1. bare Si(111)-(2×2) with adatoms and rest atoms, etch step CH2F2(g) → CH2F (on 1 Si) + F (on 1 Si) (CH2F2 breaking its C-F bond), 1.54 nm² cell: rev-vdW-DF2//r²SCAN+rVV10 (remark: not checked against measurements) initial-state adsorption energy E_ads (negative values indicate binding) -0.25 eV, reaction energy from the separated reactants to the product -3.04 eV
2. β-Si3N4(0001) with 6.0 NH2 and 6.0 NH per nm², etch step (*N)2GeF2 + HF(g) → (*N)GeF3···*NH (HF adding across the Ge-N back bond; once the site has reacted with 1 HF; Ge in place of the reacting Si atom; the site also has a dative bond to *NH2), 1.50 nm² cell: r²SCAN+rVV10 (remark: not checked against measurements) initial-state adsorption energy E_ads (negative values indicate binding) -0.91 eV, reaction energy from the separated reactants to the product -0.69 eV, minimum ΔE_rxn over the sites sampled (separated reactants → product) -0.82 eV